Calculated properties

We ran r2SCAN on NaGdTiO$_4$ (space group Pbcm) and found that its electrons per atom (filled shells, O 2p) is 4.9 and its band centre from the valence band top (filled shells, O 2p) is -1.93 eV. We ran r2SCAN+rVV10 on C$_{24}$H$_{32}$N$_6$O$_2$S$_4$ (space group P$\bar{1}$) and found that its electron density of states mass is 4.7 m_e, its effective density of conduction states at 300 K is 2.5e+20 per cm³, its distance to the next conduction band is 1.16 eV, its hole mass is 3.8 m_e, its hole density of states mass is 5.3 m_e and its effective density of valence states at 300 K is 3.1e+20 per cm³. When Y2Sc3S6 (space group C2/m) is calculated with r2SCAN, the mean Bader charge (Y) is 1.86 e, the mean Bader charge (Sc) is 1.73 e and the mean Bader charge (S) is -1.48 e. When Tl$_2$RhBr$_6$ (space group Fm$\bar{3}$m) is calculated with r2SCAN+rVV10, the mean Bader charge (Tl) is 0.75 e, the mean Bader charge (Rh) is 0.81 e and the mean Bader charge (Br) is -0.38 e. We ran r2SCAN+rVV10 on GeTaSe$_4$ (space group C2/m) and found that its unscreened plasma energy of free electrons is 3.00 eV, its least unscreened plasma energy over polarisations is 1.27 eV, its lowest plasmon is 19.79 eV, its sunlight absorbed by an opaque piece is 59 %, its daylight through a 10 nm film is 45 % and its width of hyperbolic range is 0.10 eV. We ran r2SCAN on ThFeH$_6$ (space group R$\bar{3}$m) and found that its nearest neighbours (Fe–H) is 1.55 Å and its nearest neighbours (Th–H) is 2.42 Å. We ran r2SCAN+rVV10 on CaPtBi (space group F$\bar{4}$3m) and found that its permittivity at 633 nm (ε1) is 2.5 and its permittivity at 633 nm (ε2) is 5.8. We ran r2SCAN on TlCuGaF$_6$ (space group C2) and found that its electron density of states mass is 13 m_e, its effective density of conduction states at 300 K is 1.2e+21 per cm³, its distance to the next conduction band of its spin is 3.03 eV, its distance to the conduction bottom of the other spin is 2.92 eV, its hole mass is 40 m_e and its hole density of states mass is 16 m_e. When Na$_7$In$_3$Se$_8$ (space group P$\bar{1}$) is calculated with r2SCAN+rVV10, the nearest neighbours (In–Se) is 2.53 Å and the nearest neighbours (Na–Se) is 2.83 Å. We ran r2SCAN+rVV10 on As$_2$Te$_5$ (space group C2/m) and found that its electrons per atom (filled shells, As 4s) is 1.8, its band centre from the Fermi level (filled shells, As 4s) is -11.27 eV, its electrons per atom (filled shells, As 4p) is 3.1, its band centre from the Fermi level (filled shells, As 4p) is -4.19 eV, its electrons per atom (filled shells, Te 5s) is 1.9 and its band centre from the Fermi level (filled shells, Te 5s) is -11.27 eV. We ran r2SCAN on Mg$_3$CuAg$_2$ (space group P4/mmm) and found that its colour CIELAB (L*) is 91, its colour CIELAB (a*) is -5, its colour CIELAB (b*) is -2 and its colour CIELAB (C*) is 5. We ran r2SCAN on La$_2$SbS$_5$ (space group Pbam) and found that its calculated band gap is 0.00 eV.